At the hybrid DFT (HSE06) level, PtCo3Al4 [Im-3m, #229] (remark: doubtful) shows an enthalpy of formation of -0.7 eV per atom.

According to r2SCAN-L, Mg2Hf2SbAs [Cmcm, #63] (-1% (001) biaxial strain) has a calculated E_g of 0.0 eV.

According to DFT (PBEsol), Hf6CrSn2 [P-62m] (+3.6% biaxial strain in the (10-10) plane, other dimensions held) has a R(589 nm) of 52.10 %, an index of refraction at 589 nm of 3.550, an extinction coefficient κ (λ = 589 nm) of 2.991, an index of refraction at 193 nm of 1.600 and an extinction coefficient κ (λ = 193 nm) of 2.410.

According to DFT (PBEsol), Pd8Cu [I4/mmm] has a near-Fermi-level density of states (DOS, window half-width ≈ 0.2 eV) of 1.642 states/eV per atom, a modulus of rigidity (Hill average) of 61.71 GPa, a VRH Young's modulus of 167.9 GPa, an elastic stiffness coefficient c11 of 302.1 GPa, an elastic stiffness coefficient c12 of 122.5 GPa and an elastic stiffness coefficient c13 of 177.7 GPa.

According to SevenNet-0 (machine-learned potential), TaW4Mo4 [I4/mmm, #139] has a mean atomic volume of 16 A^3/atom.

At the rSCAN level, HfGa12 [Fm-3m] (remark: doubtful: it includes the strain energy of another functional's geometry) shows an enthalpy of formation of 0.3 eV per atom.

At the vdW-DF2 level, Ba6NiAu [P-31c] shows an enthalpy of formation of -0.3 eV per atom.

At the rev-vdW-DF2 level, GeTiSe3 [R-3, #148] shows a near-Fermi-level density of states (DOS, window half-width ≈ 0.2 eV) of 0.587 states/eV per atom.